First-principles data

a-AlSrHfSiOx (Al:Sr:Hf:Si = 64:22:7:7) by r²SCAN+rVV10 (remark: a learned potential made the glass; this method failed its lab check; its conductivities tend to be low) -> AF thermal conductivity at 100 K 0.411 W/m-K, AF thermal conductivity at 150 K 0.587 W/m-K, AF thermal conductivity at 200 K 0.715 W/m-K, AF thermal conductivity at 250 K 0.809 W/m-K, AF thermal conductivity at 400 K 0.965 W/m-K, AF thermal conductivity at 500 K 1.02 W/m-K
amorphous Ti72Ta21Lu7 oxide by r²SCAN+rVV10 (remark: a learned potential made the glass; this method failed its lab check; its conductivities tend to be low) -> AF thermal conductivity at 600 K 1.17 W/m-K
a-SiBOx (Si:B = 57:43) by r²SCAN+rVV10 (remark: a learned potential made the glass; the cells have voids) -> harmonic phonon specific heat at 100 K 0.293 J/g·K, harmonic phonon specific heat at 150 K 0.442 J/g·K, harmonic phonon specific heat at 200 K 0.572 J/g·K, harmonic phonon specific heat at 250 K 0.686 J/g·K, harmonic phonon specific heat at 300 K 0.784 J/g·K, harmonic phonon specific heat at 400 K 0.941 J/g·K
amorphous Si62H24N7O7 at 2.115 g/cm³ by r²SCAN+rVV10 (remark: a learned potential made the glass; the alloy has partly unmixed) -> pressure (p) 1.3 GPa